Simulation summary

| Compound | Space group | Case | observed | Theory | Remark | Result |
|---|---|---|---|---|---|---|
| trigonal In₂AlN₃ | P3m1, No. 156 | uniaxial strain ε = -0.5% along [0001] | - | DFT (PBEsol) | - | calculated smallest direct gap 0.321 eV |
| ZrNBr | R-3m | - | - | CHGNet 0.3.0+D3(BJ) (machine-learned potential) | - | lowest optical phonon at the zone centre (negative if imaginary) 47.24 cm⁻¹ |
| tetragonal Cs₅AuS₂Se | P4/mmm, No. 123 | - | - | DFT (PBEsol) | - | volume 50 Å³/atom |
| tetragonal SrMgCd₅ | I-4m2, No. 119 | - | - | DFT-LDA | doubtful: it includes the strain energy of another functional's geometry | formation energy -0.2 eV/atom |
| monoclinic ordered LiMgIn₀.₅Ga₀.₅O₃ | C2, No. 5 | - | - | rev-vdW-DF2 | doubtful: it includes the strain energy of another functional's geometry | energy of mixing from LiMgInO3 and LiMgGaO3 in the Imm2 structure 8.972 meV/atom |
| 2-MnP₄ | P-1, No. 2 | (010) in-plane biaxial strain of +2% | unstrained MnP4 (monoclinic 8-layer (8L), C2/c): band gap = 0.28 eV (single crystal, thermal gap, twice the resistivity activation energy, resistivity vs temperature) | HSE06 hybrid DFT | - | calculated smallest direct gap 1.808 eV; energy relative to the unstrained cell 13.57 meV/atom; mean in-plane stress, positive in tension 7.236 GPa |
| tetragonal Y₂AgAu₃In₂ | P-4m2, No. 115 | - | - | DFT (PBEsol) | - | volume 20 Å³/atom |
| tetragonal Ir₂MnAl | P4/mmm, No. 123 | - | - | WC | - | density of states within about 0.2 eV of the Fermi level 0.639 states/eV per atom; mean Fermi velocity 2.800 10⁵ m/s; spin polarisation near the Fermi level 86.95 %; largest spin moment on one atom 3.554 μB |
| triclinic ordered Pt₅Sn₀.₅Ge₀.₅ | P-1, No. 2 | - | - | vdW-DF3-opt2 | - | volume 16 Å³/atom |
| orthorhombic Mn₆GaSn₂Si₃ | Cmmm, No. 65 | under 4 GPa pressure | - | MACE-MPA-0 (machine-learned potential) | doubtful: it relaxed to a cell whose proportions differ from the given one's by over 8%; without LO-TO splitting | highest zone-center phonon 292 cm-1 |
| Ga2NP | Pmc21 | - | - | DFT-LDA | doubtful: it includes the strain energy of another functional's geometry | formation energy -0.4 eV/atom |
| Si | Cmcm | - | Si (Fd-3m): band gap = 1.14 eV (undoped) | rVV10 | - | calculated band gap 0.0 eV |
| tetragonal CaTi₂Ir₂ | I4/mmm, No. 139 | - | - | SevenNet-l3i5 (machine-learned potential) | - | shear modulus (Hill average) 20.93 GPa; Young's modulus (Hill average) 59.36 GPa; elastic constant C11 137.2 GPa; elastic constant C12 99.11 GPa; elastic constant C13 118.4 GPa; elastic constant C33 166.2 GPa |
| orthorhombic ordered CGe₀.₅Si₃.₅ | Imm2, No. 44 | - | - | PET-OMAD-S (machine-learned potential) | without LO-TO splitting | highest zone-center phonon 621 cm-1 |
| Fe2NiPd | Cmmm | - | - | BLYP | - | density of states within about 0.2 eV of the Fermi level 0.717 states/eV per atom; mean Fermi velocity 3.994 10⁵ m/s; spin polarisation near the Fermi level -60.62 %; largest spin moment on one atom 2.806 μB |
| orthorhombic Au₃Ag | Pmm2, No. 25 | under 1.5 GPa pressure | - | r2SCAN meta-GGA | - | longest distance from Au to its first shell of neighbours 2.924 Å; change in volume -1.061 % |